Simulation summary

ZB InP, Rh at the In position, net spin 0 μB at charge +2 and 1 μB at charge +1
functional: HSE06 hybrid DFT
mass-weighted displacement ΔQ between the charge states (+2/+1): 2.55 amu^½ Å
largest displacement of an atom between the charge states (+2/+1): 0.14 Å

adsorbed Ni atom on free-standing monolayer 2H-MoS₂ under 2% biaxial compressive strain
functional: HSE06 hybrid DFT
remark: not checked against measurements
binding energy of the free neutral atom to the sheet (positive if bound): 1.80 eV

clean rutile TiO₂(110) slab, ordered monolayer of the sulfonic acid C6H6O3S (R-SO3H → RSO3* + H*, R = phenyl, H* on a surface anion), 3.49 molecules per nm², 2 per cell
functional: r2SCAN+rVV10 on rev-vdW-DF2 geometries
remark: not checked against measurements; sensitive to the slab's thickness
reaction energy per molecule (from the uncoated surface and the gas, negative if favourable): -2.44 eV

O out-diffusion at Al-terminated NiAl(100), the most weakly bound atom of an adsorbed layer of 10.6 O atoms/nm² (7 per cell), with the others left on the surface, from its most stable site up to 2.15 Å deep to that on the surface
functional: BEEF-vdW on rescaled rev-vdW-DF2 geometries
remark: not checked against measurements; the layer reconstructs the surface, and other reconstructions may be lower; a whole plane shifted sideways, so it may depend on the slab's size; metastable, as a structure with a displaced host atom lies lower; a lower minimum on the inner side makes the barrier from there higher; the saddle leads to a state with a displaced host atom; not the effective barrier, as the route passes a lower minimum that would trap the atom
energy of the saddle point relative to the starting site (without zero-point energy): 0.02 eV

CoSi in P213, N trapped at a vacancy of Si, N next to 3 Co
functional: r2SCAN meta-GGA
Bader charge of N: -0.86 e
Bader volume of N: 9.1 Å³

the third transition state in the aqueous cleavage of the Si-O bond of SiF3-OTi(OH)3 (a cluster model of a silicate of Ti) by acid hydrolysis with H3O⁺, 3 further explicit waters, etchant at 1 mol/L, associative path; at this point: Si-O breaks
functional: B3LYP-D4/C-PCM
Si-O distance (bond to the leaving group): 2.435 Å
magnitude of the imaginary frequency: 75 cm-1

Nb₂N in No. 162, solute Ti atoms, rich limits set by the pure elements or spontaneous vacancies, ignoring other compounds
functional: RPBE on r2SCAN geometries
remark: not checked against measurements
equilibrium activation energy of diffusion as an interstitial, from its most stable site (Nb-rich): 7.23 eV
equilibrium activation energy of diffusion as an interstitial, from its most stable site (N-rich): 8.45 eV

ZrHfO₄ in No. 7, O monovacancy neighboring Sc at the Hf position, on the O site with 2 Hf + 1 Zr neighbours at a mean 2.11 Å, net spin 1 μB at charge -2 and 0 μB at charge -3, in a metastable form at charge -2
functional: r2SCAN meta-GGA
remark: the pair isn't bound at some charges; such values missed their lab check
relaxation energy (charge -2, from the geometry of charge -3): 0.88 eV
Huang Rhys factor (charge -2, from the geometry of charge -3): 33
effective phonon energy (charge -2, along the -2/-3 configuration coordinate): 20 meV
effective phonon energy (charge -3, along the -2/-3 configuration coordinate): 22 meV